First-principles data

We ran r²SCAN+rVV10 on Ta2NbO4(PO4)2F (P21/c) and found that its total magnetic moment per atom is 0.00 Bohr magnetons per atom.
We ran PBE0 on Ca24Mg7PtO32 (C2/m) and found that its maximum local moment m_max is 1.27 μB and its magnetic polarization J is 0.03 T.
When Be4AlC2N (P3m1) is calculated with r²SCAN, the E_f is -0.55 eV/atom.
We ran r²SCAN on SrThPt4 (F-43m) and found that its E_f is -1.03 eV/atom.
We ran r²SCAN on SrAgAlGe2 (I-4m2) and found that its E_f is -0.36 eV/atom.
When W2Ni9Pt (I4/mmm) is calculated with r²SCAN, the maximum local moment m_max is 0.77 μB, the magnetic polarization J is 0.00 T, the spin polarization ratio at the Fermi energy (absolute value) is 0.00 % and the energetic preference for ferromagnetism over the lowest-lying alternative ordering is -51 meV per magnetic atom.
We ran r²SCAN on Ni8PdPt3Ir4O32 (Pmm2) and found that its volumetric mass density is 8.32 g/cm^3, its decomposition energy (negative if stable) is 36 meV per atom, its cohesive energy (E_coh) is 4.53 eV/atom and its total density of states (TDOS) at EF is 0.32 per eV per atom.
We ran r²SCAN on LaTiN2 (P4/nmm) and found that its E_f is -1.68 eV/atom.
We ran r²SCAN on Li3SiS (R-3m) and found that its volumetric mass density is 1.68 g/cm^3, its decomposition energy (negative if stable) is 31 meV per atom and its cohesive energy (E_coh) is 3.43 eV/atom.
When Cs3BS3 (P21/c) is calculated with r²SCAN, the modulus of elasticity in shear is 6 GPa and the tensile modulus is 16 GPa.
We ran r²SCAN on the (010) surface of Ru7IrO16 (Immm) and found that its surface energy per unit area is 1.32 J m⁻².
When Zr4O6(OH)4·H2O (Cc) is calculated with DD-r²SCANH with spin-orbit coupling, the calculated band gap is 6.62 eV.